Q: What does transition-state theory on HSE06-D3(BJ)//r2SCAN+rVV10 (no better than guessing on published processes) give for the initial uptake of Si2H6 with no inhibitor on bare Si(100), with buckled dimers (p(2×2)) versus amorphous Si2N2O with 1.7 NH2, 3.4 OH and 3.4 NH per nm² (P$_{prec}$ = 10 Pa) (remark: r2SCAN+rVV10 missed its lab check on sticking probabilities; first steps on ideal surfaces, not a film's selectivity; one patch of a glass that a learned potential made; the slab has a lower form; this approach missed its lab check on selectivity)?
A: The log10 of the ratio of the uptake rate on bare Si to that on Si$_{2}$N$_{2}$O at 400 °C is 9.6.